Computed values

α-cristobalite SiO2(101) with 4.9 single silanols per nm², C atom (in C7H9Mn; bonded to H, 2 C and Mn; one of 4 alike) of the adsorbed product of the step O-H* + Mn(EtCp)2 → O-Mn(EtCp)* + EtCpH, coverage 0.61 per nm²
functional: r²SCAN ΔSCF on r²SCAN+rVV10 geometries
remark: not checked against measurements; the free molecule's spin state is unsure; the product may have lower forms
E_B(C 1s) − E_B(C 1s of C bonded to 4 H in gas-phase CH4): -1.46 eV
initial-state contribution to the carbon 1s chemical shift from carbon with 4 bonded hydrogen neighbours in CH4 vapour: 0.72 eV
electronic relaxation part of the carbon 1s XPS shift, referenced to C attached to 4 H in CH4 vapour: -2.18 eV

diamond cubic Si in Fd-3m, Se on Si's site next to interstitial H, in its lowest form at each charge
functional: DD-r²SCAN
(0/+) thermodynamic transition level above the valence band edge: 1.02 eV
shift per unit pressure of the (+1/0) defect level measured from the valence band edge, E_T − E_V: -5 meV/GPa
d[E_C − ε(+1/0)]/dP: -12 meV/GPa

alpha-Al2O3 in R-3c, Bi-for-Al substitution, μ_tot(q = +2) = 0 μB, μ_tot(q = +1) = 1 μB
functional: HSE
remark: such energies were too low in their lab check
vertical emission energy for radiative capture of an electron by the defect in charge state +2: 4.04 eV
vertical optical ionization energy, electron to the conduction band, initial charge state +1: 6.96 eV
vertical PL energy, valence band hole captured by the defect at q = +1: 1.16 eV
vertical excitation energy from the VBM to the defect level, initial charge state +2: 4.07 eV

2H-MoS2 in P63/mmc, Ti on Mo's site, net spin 1 μB at charge -1 and 0 μB at charge -2
functional: HSE
remark: an unsure charge correction; such values missed their lab check
Franck–Condon shift d_FC in charge state -1, from the geometry of charge state -2: 0.02 eV
Huang–Rhys factor for lattice relaxation after the charge-state change -2 → -1, evaluated in charge state -1: 0.73
effective mode energy in charge state -1, one-dimensional -1/-2 configuration coordinate: 27 meV
Franck–Condon shift d_FC in charge state -2, from the geometry of charge state -1: 0.02 eV
Huang–Rhys factor for lattice relaxation after the charge-state change -1 → -2, evaluated in charge state -2: 0.75
effective mode energy in charge state -2, one-dimensional -1/-2 configuration coordinate: 28 meV

H-covered 3C-SiC(001)(2×1), reaction H* + H* → H2(g) (recombinative desorption) at the two atoms of one dimer (Si-H and Si-H), in-plane supercell area 1.52 nm²
functional: transition-state theory on RPBE//r²SCAN+rVV10
remark: r2SCAN+rVV10 missed its lab check on barriers; a higher saddle may lie on the way; other bonds change too
log10 of k in 1/s for the activated step at a temperature of 1100 °C: 1.8
log10 of k in 1/s for the activated step at a temperature of 1350 °C: 3.7
log10 of k in 1/s for the activated step at a temperature of 1600 °C: 5.0

(001)-oriented anatase TiO2 after surface hydroxylation (4.7 × 10¹⁴ terminal OH groups/cm²), C atom (in C11H24N3Zr; bonded to H, 2 C and Zr; one of 5 alike) of reacted ZrCp(NMe2)3 (turned into C11H24N3Zr (with H from the slab, on O)), adsorption density 0.78 nm⁻²
functional: r²SCAN on r²SCAN+rVV10 geometries
remark: the real surface's full reconstruction is left out; other products may be lower
atoms-in-molecules (AIM) charge on C in the ground state: -0.10 e
atoms-in-molecules (AIM) charge on C with the core vacancy present and its charge counted: -1.27 e
Bader electrons gained by the adsorbate upon core-hole creation (overestimates the charge transfer): 0.08
initial-state C 1s CLS range over like atoms (max − min): 0.15 eV

initially bare ZrN(100), after replacing 7.2 N per nm² by 3 F each, reaction N(surface) + 3 HF(g) → 3 F(surface) + NH3(g), 0.84 nm² slab cell
functional: RPBE//r²SCAN+rVV10
remark: not checked against measurements; a rebuilt layer, which a real surface needn't reach
mean ΔE_rxn from zero up to this coverage: -3.05 eV
ΔE_r averaged over the coverage interval starting at 4.8 nm⁻² and ending at this coverage: -2.28 eV

amorphous indium-zinc oxide (2:1 In:Zn), O atom (bonded to 3 In; 3.30 Å from the defect) at an O vacancy holding one H (charge -1; as H on metal; the missing O was bonded to 3 In; nearest metals In at 1.8 Å, In at 2.1 Å, In at 2.7 Å, In at 3.5 Å and In at 3.6 Å)
functional: LAK on r²SCAN geometries
remark: such values missed their lab check; a learned potential made the glass; it may ionize in a larger cell; metals trap two of the electrons, and in HSE06 such forms are almost never as stable as charge +1
¹⁷O NMR quadrupolar coupling parameter C_Q: 5.45 MHz

amorphous In-Ga oxide (In:Ga = 3:1), O atom (bonded to 4 In at 2.06 to 2.24 Å), defect-free, quenched sample 7
functional: HSE06 on r²SCAN geometries
remark: such values missed their lab check; a learned potential made the glass
¹⁷O NMR quadrupolar coupling parameter C_Q: -2.17 MHz

amorphous multicomponent oxide with In, Ga and Zn cations in a mole ratio of 1:3:2, O atom (bonded to 1 Ga and 2 Zn; 3.18 Å from the defect) at an O vacancy with one H 3.8 Å away (charge -1; as H on metal; the missing O was bonded to 3 Ga; the metals nearest to the vacant site are Ga at 1.4 Å, In at 2.1 Å, Zn at 2.4 Å, Ga at 3.3 Å and Ga at 3.4 Å)
functional: HSE06 on r²SCAN geometries
remark: such values missed their lab check; a learned potential made the glass; metals trap two of the electrons, and in HSE06 such forms are almost never as stable as charge +1
¹⁷O NMR quadrupolar coupling parameter C_Q: 5.93 MHz

amorphous InGaZnO4 of low density (5.24 g/cm³), O atom (neighbours Ga at 1.84 Å (which has 4 O), Ga at 1.97 Å (5 O), Zn at 2.03 Å (5 O), In at 2.64 Å (5 O); 2.25 Å from the defect) at an O vacancy (charge +2; the missing O was bonded to 1 In and 2 Ga; nearest metals Ga at 2.0 Å, In at 2.6 Å, Zn at 2.8 Å, Ga at 2.8 Å and Ga at 3.2 Å)
functional: r²SCAN
remark: not checked against measurements; a learned potential made the glass; includes a lasting rearrangement of the glass; without the cell's charged background, about 0.2 eV higher per unit of positive charge; with the core hole its sign may differ
ΔE_B(O 1s, initial state) with respect to the pristine-film O average: -0.16 eV
change in the atom's initial-state O 1s binding energy on introducing the defect: 0.34 eV

single Bi adatom on 1L-WS2
functional: r²SCAN+rVV10
shortest distance to an S atom at the transition state of the lowest-barrier hop: 3.56 Å
height h at the TS of the most favorable hop, above the top atom of the clean surface: 3.23 Å
Bader partial charge at the lowest-barrier hop's transition state: 0.09 e
abs(μ_spin) on the adatom (Hirshfeld, easiest-hop saddle): 2.72 Bohr magnetons